Computed values

crystal & space group & functional & magnetic moment [μB/atom] \\
\hline
LaTi$_2$Al$_{20}$ & Fd$\bar{3}$m, #227 & r2SCAN+D4 & 0.00 \\